crystal & case & functional & remark & result \\
\hline
rearrangement of adsorbed Ta(NH$_2$)Br$_3$ to adsorbed Ta(HBr)(NH)Br$_2$ on the N-terminated (10-11) surface of ε-TaN & - & rev-vdW-DF2 & this method puts whole depositions too far uphill & reaction energy at infinite separation of the adsorbed species 1.26 eV \\
isolated system of two neutral palladium atoms & lowest unrestricted SCF solution located & scalar-relativistic ωB97M-V & unlike r2SCAN's & net unpaired electron count at an internuclear distance of 0.7 Å 2; net unpaired electron count at an internuclear distance of 0.8 Å 2; net unpaired electron count at an internuclear distance of 1.4 Å 0.00 \\
hydroxylated anatase TiO$_2$(001) surface (4.7 terminal OH/nm²) & surface Ti atom (bonded to 4 O, and to S of the adsorbate; 1.5 Å below the adsorbate-free surface's top heavy atom) beside the adsorbed product of the step OH* + EtSH → SEt* + H2O, at a coverage of 0.78/nm² & r2SCAN ΔSCF on r2SCAN+rVV10 geometries & its lab check passed, but had no case like this; the real surface's full reconstruction is left out; the product may have lower forms; less sure for a transition metal in a compound & Ti 2p3/2 chemical shift referenced to the substrate's own Ti 2p3/2 line -0.70 eV; initial-state contribution to the Ti 2p3/2 core-level shift relative to the substrate peak -0.68 eV; final-state component of the Ti 2p3/2 CLS (referenced to the substrate line) -0.02 eV \\
thin melt-quenched TiN liner on bcc Mo(100) & 44 atoms/nm² layer, averaged over 2 samples, 159 Å² surface cell & r2SCAN + Boltzmann transport & this method missed its lab check; a learned potential made the layer; the bare face reconstructs in this cell; so thin a layer can crystallize, which makes the result depend on the cell; a lower electronic state was found but not used & diffuse scattering fraction 1 - p (0 for specular scattering) 0.711; (ρ$_{film}$ − ρ$_0$)·t/2 for a thick film with two identical surfaces 9.09 μΩ cm nm \\